formula & space group & case & functional & remark & mean distance from the As site to its first shell of neighbours [Å] \\
\hline
As2S3 & C2/m & - & PBE+D3(BJ) & - & 2.499 \\
GeAs2S2Te2 & Cm & - & DFT-r2SCAN & - & 2.785 \\
As4S3Te3 & C2/m & on the lattice of Sb4S3Te3 & PBE+D3(BJ) & doubtful: the result may have an error that comes from the set-up or the analysis & 2.737 \\
YGa2AlAs4 & Pm & - & DFT-PBEsol & - & 2.536 \\
SnGe3HfSiAs8 & Pm & - & DFT-PBE & - & 2.554 \\
ScBAs2 & Cm & - & DFT-PBE & - & 2.332 \\
In2AlBAs4 & Cm & - & DFT-r2SCAN & doubtful: the result may have an error that comes from the set-up or the analysis & 2.367 \\
ordered YGa0.5Al0.5As2 & Cm & - & DFT-PBEsol & - & 2.617 \\
ScGa2BAs4 & Pm & - & DFT-PBE & - & 2.405 \\
AuHgPbAs2 & Cm & - & DFT-PBEsol & - & 2.537 \\
Fe3NiAs4 & Pm & - & DFT-PBEsol & - & 2.452 \\
ordered In0.5Al0.25Ga0.25As & Pm & - & DFT-PBE & - & 2.570 \\